DFT results

* fergusonite lanthanum niobate [C2/c]: PBE0 formation enthalpy -3.30 eV/atom
* Ca6Sn2NF [Fm-3m]: HSE06 formation enthalpy -1.32 eV/atom
* Ba1 O6 Pt2 [P-31m]: r2SCAN crystal density 7.50 g/cm3, energy above the lowest-energy combination of other phases 45 meV atom⁻¹, cohesive energy of the solid 4.53 eV/atom, Fermi-level density of states 0.08 per eV per atom
* Al3 Ga1 Sb4 [P-43m]: G₀W₀@r²SCAN (with r²SCAN's spin-orbit coupling added) calculated Eg^dir (G0W0+SOC) 1.31 eV, calculated energy of the minimum direct gap above Eg in G₀W₀ with SO coupling 0.23 eV